Crystal & Theory & Volume [Å³/atom] \\
\hline
Pt2Mo-type MoNi$_{2}$ & SevenNet-l3i5 (machine-learned potential) & 12.4 \\